DFT-PBEsol run on CoWGe2Si2 [P4/mmm], neutral tungsten on the germanium site (W_Ge), 24 atoms/cell finished: N(E) within ~0.4 eV of EF = 0.390 states/eV per atom
HSE12 run on Y2Rh3Cu intermetallic [R-3m] finished: N(E) within ~0.4 eV of EF = 0.506 states/eV per atom
DFT-PBEsol run on WPt14Pd intermetallic [P4/mmm] finished: N(E) within ~0.4 eV of EF = 1.197 states/eV per atom
GAM run on eta-carbide-type Cu2Ti4O, substitutional phosphorus impurity at the oxygen site (P_O), substituted fraction x = 1/4 finished: N(E) within ~0.4 eV of EF = 1.026 states/eV per atom, spin polarization near EF = -2.58 %, total magnetic moment per cell = 3.906 μ_B, maximum atom-resolved spin moment = 0.239 μ_B
DFT-PBEsol run on Sc4BiAsSe2 [P2/m], neutral Sc vacancy (next to 1 As, 2 Bi and 3 Se), 32-atom cell finished: N(E) within ~0.4 eV of EF = 0.392 states/eV per atom
MS-PBEl run on molybdenum nitride (MoN) [P6_3/mmc], substitutional zinc impurity at the molybdenum site (Zn_Mo) (site 1 of 2), x_Zn = 6.25% finished: N(E) within ~0.4 eV of EF = 0.355 states/eV per atom
r2SCAN+rVV10 run on Pd8InGa2 intermetallic [Immm], substitutional zinc impurity at the palladium site (Zn_Pd) (next to 2 Ga, 2 In and 7 Pd), substituted fraction x = 1/24 finished: N(E) within ~0.4 eV of EF = 0.336 states/eV per atom
DFT-r2SCAN run on Mg6InAl intermetallic [P4/mmm] finished: N(E) within ~0.4 eV of EF = 0.396 states/eV per atom
TASK run on Fe6GaGe [P4/mmm] finished: N(E) within ~0.4 eV of EF = 0.537 states/eV per atom, spin polarization near EF = -31.61 %, maximum atom-resolved spin moment = 2.755 μ_B
LDA (VWN) run on YZr2Pd9 intermetallic [P4/mmm] finished: N(E) within ~0.4 eV of EF = 0.162 states/eV per atom
DFT-r2SCAN run on V12MnAl3 intermetallic [Pmmm], neutral vacant aluminum site (Va_Al) (site 1 of 2), 32 atoms/cell finished: N(E) within ~0.4 eV of EF = 1.133 states/eV per atom
SCAN run on Sr2Pd3Au3Ga2 intermetallic [C2/m] finished: N(E) within ~0.4 eV of EF = 0.371 states/eV per atom
DFT-HSE06 run on Lu2Ni2Sn [P4/mbm] finished: N(E) within ~0.4 eV of EF = 0.375 states/eV per atom
DFT-PBEsol run on α-AuTi, substitutional scandium impurity at the gold site (Sc_Au), substituted fraction x = 1/16 finished: N(E) within ~0.4 eV of EF = 0.733 states/eV per atom
DFT-HSE06 run on Ti2Pd3 [C2/m], Al substituting for Pd (next to 7 Pd and 5 Ti), 1 in 18 finished: N(E) within ~0.4 eV of EF = 0.479 states/eV per atom
vdW-DF-cx run on ScNi2Al3 intermetallic [P6_3/mmc], neutral aluminum on the nickel site (Al_Ni), 48 atoms/cell finished: N(E) within ~0.4 eV of EF = 0.437 states/eV per atom